Computed values

## (10-10) face of beta-Si3N4 carrying 4.5 NH2 sites and 4.5 NH sites per nm², band of the Si-N stretch of NH2 bonded to Si (mixed with the motion of the slab's own bonds; 3 modes per cell), cell area 1.3 nm²
DFT (PBEsol) results
remark: not checked against measurements
I_IR per cell (E ⊥ surface): 200 km/mol

## α-cristobalite SiO2(101) surface with 4.9 single silanol groups per nm², band of the Hf-O stretch of OH bonded to Hf (one mode per cell) at the reacting site before the step Hf-O-H* + SiH3(NiPr2) → Hf-O-SiH3* + HNiPr2 (earlier: HfCl4 binds at O-H and loses Cl as HCl, then H2O replaces the grafted group's Cl with OH, releasing HCl (three times)), cell area 1.6 nm²
DFT (PBEsol) results
remark: not checked against measurements; less sure, as it couples to atoms that were held
I_IR per cell (E ⊥ surface): 71 km/mol

## pristine Si(001)(2×1), band of the Si-H stretch of SiH2 bonded to C and Ge (2 modes per cell) at the reacting site after the step SiH3CH3(g) → SiH2CH3* + H* (at the two atoms of one dimer (bare Si and bare Ge)), cell area 2.4 nm²
DFT (PBEsol) results
remark: not checked against measurements; the product may have lower forms; rough, from few k-points
IR intensity per cell summed over both in-plane directions: 210 km/mol

## amorphous Al2O3 surface with 7.2 OH groups per nm², band of the antisymmetric deformation of CH3 bonded to Si (6 modes per cell) at the reacting site after the step O-H* + SiMe3(NMe2) → O-SiMe3* + HNMe2, cell area 1.1 nm²
DFT (PBEsol) results
remark: not checked against measurements; one small patch, and a learned potential made the glass; the product may have lower forms
I_IR per cell (E ⊥ surface): 3.7 km/mol

## aminated monoclinic HfO2(001), with 3.8 bridging NH2 and 3.8 bridging OH per nm², band of the O-H stretch of hydrogen-bonded OH bonded to two Hf (4 modes per cell), cell area 1.1 nm²
r²SCAN+rVV10 results
remark: not checked against measurements
I_IR per cell (E ⊥ surface): 6.1 km/mol

## AlN(10-10) surface with each top-layer Al capped by one NH2 and each top-layer N by one H, band of the twist of NH2 bonded to Al and Hf (mixed with the bend of NH bonded to three Al; wag of NH2 bonded to Al and Hf; one mode per cell) at the reacting site after the step N-H* + HfCl4 → N-HfCl3* + HCl, cell area 0.9 nm²
DFT (PBEsol) results
remark: not checked against measurements; the product may have lower forms; rough, from few k-points
IR intensity per cell summed over both in-plane directions: 36 km/mol